r²SCAN+rVV10//rev-vdW-DF2 gives the reaction Ru(Me-amd)2(CO)2* + O* → Ru(CH3NC(CH3)NCH2)(Me-amd)(CO)2* + OH* on Ru(10-11) (Me-amd: N,N'-dimethylacetamidinate) (remark: the same calculation in rev-vdW-DF2 missed its lab check; a lower path, on which other bonds change too, may exist) a reaction barrier referenced to the separately adsorbed reactants of 1.47 eV.
RPBE//rev-vdW-DF2 predicts that the conversion of adsorbed CH3CHC(O)CHCHCCH and adsorbed oxygen into adsorbed CH2CHC(O)CHCHCCH and adsorbed OH on Mo(110) has a reaction barrier referenced to the separately adsorbed reactants of 1.52 eV.